Simulation summary

AgAlC₄P₂N₂ [Cmm2]
functional: r²SCAN
energy of formation: 0.57 eV/atom

K₂PBr₅ [I4mm]
functional: SevenNet-l3i5 (machine-learned potential)
energy of formation: -1.11 eV/atom